At the MACE-MPA-0 (machine-learned potential) level, Si8Ge3C5 (I-4m2, no. 119) (remark: doubtful: the cell and its end members may not have kept one structure) shows a ΔE_mix vs. F-43m SiC and F-43m SiGe of 387.0 meV atom⁻¹.